First-principles data

Q: What does r²SCAN give for orthorhombic Ta5B2C4 (Immm)?
A: The shear modulus μ is 105 GPa and the Young's modulus is 283 GPa.

Task: estimate the r²SCAN result for trigonal Mg2Ti2GaB5 (P-3m1).
Answer: shear modulus μ 90 GPa and Young's modulus 221 GPa